Calculated properties

Calculations on a-InGaZnO4 (cooled at 270 K/ps) with interstitial O (charge -2, as an oxide ion, with O bonded to Ga at 1.79 Å, Ga at 1.88 Å, In at 2.23 Å) with r2SCAN meta-GGA (remark: a learned potential made the glass) yield a highest harmonic vibrational frequency of the defect atoms (host fixed) of 724 cm^-1 and a Bader charge q_Bader of that O of -1.31 e.